elementary step Rh(acac)3* → Rh(acac)2* + acac* on Rh(111) with 0.6 acac nm⁻² preadsorbed, 1.57 nm² cell, acac: acetylacetonate; RPBE//rev-vdW-DF2 (remark: an earlier saddle may be higher; the reactant is unbound in this method, so this means little); reaction barrier measured from the adsorbed reactant: 1.55 eV
a-InGaZnO4 with 6.9 surface OH sites per nm², loss peak (mostly the O-H stretch of weakly hydrogen-bonded OH bonded to Ga and In) in the infrared difference spectrum (after less before, reacting groups only, field normal to the surface, 20 cm-1 line width) of the step O-H* + O-SiH3* → (O)2SiH2* + H2 (earlier: SiH3(NiPr2) binds at O-H and loses NiPr2 as HNiPr2), in-plane cell area of 1.2 nm²; r²SCAN+rVV10 (remark: such values missed their lab check in r2SCAN+rVV10; one small patch, and a learned potential made the glass; the product may have lower forms); harmonic wavenumber: 3673 cm⁻¹
bare AlN(10-10), ordered monolayer of the phosphonic acid C12H24F3O3P (R-PO(OH)2 → RPO3H* + H*, R = 12,12,12-trifluorododecyl, H* on a surface anion), 2.59 molecules per nm², 2 per cell; r²SCAN+rVV10 on rev-vdW-DF2 geometries (remark: this kind of calculation missed its lab check; such changes were mostly too negative; protons moved, so the layer isn't quite the equation's product); coating-induced work function change Δφ from the vacuum level shift under flat-band conditions: 1.59 eV
beta-Si3N4 in P63/m, Nb on Si's site, charge 0, spin 1/2, about Cs symmetry, nucleus: N with 2 Si at 1.71 Å and 1 Nb at 2.02 Å, 2.02 Å from the atom with the most spin; HSE06; ¹⁴N principal hyperfine coupling constant (smallest in magnitude): 3.71 MHz; nitrogen-14 hyperfine interaction tensor eigenvalue with the middle absolute value: -3.83 MHz; A(¹⁴N) principal value (largest in magnitude): -4.24 MHz; core-polarization correction to the ¹⁴N Fermi-contact hyperfine coupling: -2.14 MHz
Mo(CO)6* dissociation into Mo(CO)5* and CO* on O-precovered Mo(321) (10.8 O/nm²), in-plane cell area 1.67 nm²; optB88-vdW//rev-vdW-DF2 (remark: the same calculation in rev-vdW-DF2 missed its lab check on clean surfaces' barriers; the layer rearranges into a higher form than its reference, and a lower one may exist; any barrier to entering the layer is left out); TS energy vs. gas-phase reactant: -0.01 eV
aqueous reaction TiF3-OSi(OH)3 + HCl (Ti–O cleavage, Ti silicate cluster model), pathway with the new ligand coordinating to the metal first, 3 additional explicit waters, preformed etchant complex at 1 mol/L; LC-ωPBE-D3(BJ)/SMD//B3LYP-D4 (remark: this method missed its lab check; rough, as its top isn't a saddle; the metal has fewer neighbors than in many solids, so may react far more easily than its film; the metal may hold too few waters; ωB97M-V's barriers on metals are below measured ones; forms with a further bridge, which can be much lower, were left out); activation free energy at 25 °C (largest rise from the reactants or any earlier minimum): 38.8 kJ/mol; log10 of the pseudo-first-order Eyring rate constant per bond in s⁻¹ at 25 °C and 1 mol/L preassociated etchant: 6.0
wurtzite GaN in P63mc, hexagonal, substitutional Cd impurity at the Ga site complexed with a substitutional Al impurity at the Ga site (Cd_Ga–Al_Ga), charge 0, spin 1/2, about Cs symmetry, nucleus: Ga with 4 N at 1.94 to 1.95 Å, 3.52 Å from the atom with the most spin; HSE06 (remark: the isotropic part lacks core polarization); isotropic hyperfine parameter a(⁶⁹Ga): -14.6 MHz; b(⁶⁹Ga) (axial hf term, A∥ = a + 2b): 0.40 MHz
hafnium zirconium oxide (HfZrO4) in Pc, monoclinic, substitutional Y impurity at the Hf site complexed with a substitutional N impurity at the O site (Y_Hf–N_O), polar orthorhombic phase, Hf and Zr in alternate (001) planes, charge 0, at a 3-fold site of O, C1 symmetry, local vibrational mode: the only one, an asymmetric O-N-Zr stretch; HSE06 at r²SCAN's lattice (remark: its lab check passed, but had no case like this; may lie within the host's longitudinal optical band); harmonic wavenumber: 886 cm⁻¹
Si2CN4 in Aea2, Ag on C's site; DD-RSH-CAM (remark: less sure for a partly filled d or f shell); E(1+/0) - E_VBM: 2.60 eV; E_CBM - E(1+/0): 4.85 eV; E(0/1-) - E_VBM: 3.20 eV; E_CBM - E(0/1-): 4.26 eV; E(1-/2-) - E_VBM: 3.90 eV; E_CBM - E(1-/2-): 3.56 eV
ZnF2 surface with (110) orientation, ligand transfer F* + HCOOH → HCOO* + HF, which hands HCOO to a top Zn atom (originally bonded to 5 F), surface area of 1.65 nm² per cell; HSE06-D3(BJ)//r²SCAN+rVV10 (remark: not checked against measurements; the product has a lower form); reaction energy from the separated reactants to the separated products: -0.17 eV; desorption energy of the gaseous reaction product: 0.57 eV
homogeneous gas-phase protolytic reaction between SiH2INH2 and NH3 producing SiH2(NH2)2 and HI; ωB97M-V//ωB97X-D3(BJ); 298 K reaction enthalpy: 23.5 kJ/mol; ΔrG(100 °C, 1 bar): 25.0 kJ/mol; ΔrG(200 °C, 1 bar): 25.2 kJ/mol; ΔrG(300 °C, 1 bar): 25.2 kJ/mol; ΔrG(400 °C, 1 bar): 25.1 kJ/mol
Si-I, Pt on a lattice site complexed with Bi on a lattice site (Pt_Si–Bi_Si), charge 0, spin 1/2, about Cs symmetry, nucleus: Bi with 3 Si at 2.62 to 2.63 Å and 1 Pt at 2.65 Å, part of the defect, 2.65 Å from the atom with the most spin; HSE06 (remark: the ground state is unsure; the isotropic part lacks core polarization); Fermi contact hyperfine coupling of ²⁰⁹Bi: 3573 MHz; anisotropic ²⁰⁹Bi hyperfine constant b (A∥ = a + 2b): 153 MHz
amorphous In-Ga-Zn oxide (In:Ga:Zn = 1:4:1), Ga atom (with a share of the trapped electrons; neighbours O at 1.88, 1.93 and 2.01 Å; nearest metal Zn at 2.54 Å; 1.52 Å from the defect) at an O vacancy (charge 0; the missing O was bonded to 1 In, 2 Ga and 1 Zn; nearest metals Ga at 1.5 Å, Zn at 1.8 Å, In at 2.3 Å, Ga at 2.8 Å and Zn at 3.1 Å); r²SCAN ΔSCF (remark: not checked against measurements; a learned potential made the glass); Ga 2p core-level binding energy shift relative to the Ga average in the defect-free film: -0.49 eV
hydroxylated α-cristobalite SiO2(101) (single silanols, 4.9 OH/nm²), O atom (in C5H15N2O3Sn; bonded to O and Sn) of the adsorbed product of the step O-SnMe(NMe2)2* + O3 → O-Sn(NMe2)2(OOOMe)* (earlier: SnMe(NMe2)3 binds at O-H and loses NMe2 as HNMe2), coverage 0.61 × 10¹⁴ cm⁻²; HSE06 ΔSCF on r²SCAN+rVV10 geometries (remark: its lab check passed, but had no case like this; the product may have lower forms; less sure, as electrons probably drifted into a level that the hole pulls down); O 1s core-level binding energy (CLBE, from the surface's pre-adsorption vacuum level, aligned to one measured peak): 538.37 eV; ΔBE(O 1s) vs. the substrate peak: 0.42 eV
bare monoclinic ZrO2(001), ordered monolayer of the thiol C4H10S (R-SH → RS* + H*, R = butyl, H* on a surface anion); r²SCAN+rVV10 on rev-vdW-DF2 geometries (remark: not checked against measurements; the surface may rebuild to a lower form; a small difference, which magnifies errors); reaction energy per additional molecule as coverage goes from 2.48 to 3.73 nm⁻² (negative if favourable): -1.6 eV
polar orthorhombic (Pca21) HfO2 with C on 3.12% of the anion sites and compensating vacancies on 3.12% of the O sites, stress-free, Hf32C2O60 cell, uniform polarization reversal with the polar and spacer layers swapping roles; r²SCAN+rVV10 (remark: not checked against measurements; an electronic state is unsure); energy difference between the reversed and initial states at fixed dopant positions: 40.7 meV per formula unit; Ps along c (ΔP/2): 46.5 μC/cm2
gallium zinc oxide (amorphous, 2 Ga per 1 Zn), Ga atom (bonded to 4 O; 3.41 Å from the defect) at an O vacancy holding two H (charge +2; as one H on metal and a hydroxyl; the missing O was bonded to 2 Ga and 2 Zn; nearest metals Ga at 1.9 Å, Zn at 1.9 Å, Ga at 2.4 Å, Zn at 2.5 Å and Zn at 3.3 Å); HSE06 on r²SCAN geometries (remark: such values missed their lab check; a learned potential made the glass); ⁷¹Ga NMR quadrupolar coupling parameter C_Q: 15.0 MHz
Ta4N3 in I4/mmm; r2SCAN; mean net Bader charge per Ta atom: 1.38 e; mean net Bader charge per N atom: -1.84 e
B3-type GaN with cation-site occupancies of 8.33% Zn and 8.33% Ge, cell and ions relaxed to zero stress, single Ga40Zn4Ge4N48 SQS cell; r²SCAN+rVV10 (remark: not checked against measurements); energy relative to the wurtzite-type (B4) structure: -7.4 meV per formula unit
bixbyite In2O3 in Ia-3, interstitial F, net spin 1 μB at charge 0 and 0 μB at charge -1; HISS (remark: this method missed its lab check); E(0/1-) - E_VBM: 1.53 eV; E_CBM - E(0/1-): 2.01 eV
ferroelectric orthorhombic HfO2, substitutional In impurity at the Hf site (In_Hf), charge 0, spin 1/2, about C1 symmetry, nucleus: Hf with 7 O at 2.09 to 2.24 Å, 3.54 Å from the atom with the most spin; PBEsol on HSE06 geometries (remark: a lower, rearranged state exists; the electron may be partly the host's own; the isotropic part lacks core polarization); isotropic hyperfine coupling constant of ¹⁷⁷Hf: -10.6 MHz; dipolar ¹⁷⁷Hf hyperfine coupling constant T (A∥ = a_iso + 2T): -0.26 MHz
gaseous Pd(allyl)(NH2), name: (allyl)(amido)palladium; G0W0@ωB97X-D3(BJ)//ωB97X-D3(BJ) (remark: not checked against measurements); electron binding energy of occupied level 1, numbered downward from the highest with degenerate levels taken together: 8.0 eV; electron binding energy of occupied level 2, numbered downward from the highest with degenerate levels taken together: 8.4 eV; electron binding energy of occupied level 3, numbered downward from the highest with degenerate levels taken together: 9.5 eV; electron binding energy of occupied level 4, numbered downward from the highest with degenerate levels taken together: 9.8 eV; electron binding energy of occupied level 5, numbered downward from the highest with degenerate levels taken together: 10.9 eV; electron binding energy of occupied level 6, numbered downward from the highest with degenerate levels taken together: 11.7 eV
gaseous WOCl4(thf), name: tetrachlorooxo(tetrahydrofuran)tungsten; G0W0@ωB97X-D3(BJ)//ωB97X-D3(BJ) (remark: not checked against measurements); electron binding energy of occupied level 1, numbered downward from the highest with degenerate levels taken together: 10.6 eV; electron binding energy of occupied level 2, numbered downward from the highest with degenerate levels taken together: 11.0 eV; electron binding energy of occupied level 3, numbered downward from the highest with degenerate levels taken together: 11.3 eV; electron binding energy of occupied level 4, numbered downward from the highest with degenerate levels taken together: 11.4 eV; electron binding energy of occupied level 5, numbered downward from the highest with degenerate levels taken together: 11.9 eV; electron binding energy of occupied level 6, numbered downward from the highest with degenerate levels taken together: 12.8 eV
reaction Ir(CH2CHCHCH2)(Cp)* + O* → Ir(cyclo[CCHCHCHCH])(CH2CHCHCH2)* + OH* on Ir(211) precovered with 7.7 O per nm², in-plane cell area 1.82 nm²; harmonic transition-state theory on optB88-vdW//rev-vdW-DF2 (remark: the same calculation in rev-vdW-DF2 missed its lab check on clean surfaces' barriers; may be too fast, as any rise to the separated fragments isn't counted); log10 of the site-normalized forward rate constant in s⁻¹ at unit coverages, 200 °C: 3.2; log10 of the site-normalized forward rate constant in s⁻¹ at unit coverages, 300 °C: 4.8; log10 of the site-normalized forward rate constant in s⁻¹ at unit coverages, 400 °C: 6.0